DFT results

At the HSE06 level, C on Si's site near the interface of nitrided SiO2 on 4H-SiC(11-20) (2.3 Å into the 4H-SiC from interface 2, at a site bonded to 3 C + 1 N) (remark: one site in one model; one charge is only metastable; this method missed its lab check) shows an E_vert(-2 → -1) − EV in 4H-SiC of 2.44 eV, a lattice relaxation energy following the vertical -2 → -1 transition of 0.90 eV and a configuration coordinate displacement ΔQ for the -1/-2 transition of 1.3 amu^½ Å.

At the HSE06 level, an O vacancy near the Al2O3/4H-SiC(0001) interface (4.8 Å into amorphous Al2O3 from interface 1 (Si face, (0001), of 4H-SiC), site bonded to 4 Al) (remark: one site in one model; a metastable level; this method missed its lab check; includes rebonding) shows an E_vert(+1 → 0) − EV in 4H-SiC of 3.18 eV, a lattice relaxation energy following the vertical +1 → 0 transition of 1.76 eV and a configuration coordinate displacement ΔQ for the +1/0 transition of 8.3 amu^½ Å.